Simulation summary

CsTlSe2 (cesium thallium selenide) [I4/mcm, no. 140] by LDA => bulk modulus 25 GPa
Cd4Se3Te(11-20) surface [R3m, no. 160], 4.4 Å film by HISS => ionization potential 6.45 eV
BaSrPt intermetallic [P3m1, no. 156], (11-20) face, 4.4 Å film by HSE03 (remark: doubtful: the gap is so narrow that the bands may be crossed or inverted) => calculated smallest direct gap 0.279 eV
AgBC4P3N [R3m, no. 160] by PBEsol (remark: doubtful) => hole mass (harmonic mean over directions) 1.589 m_e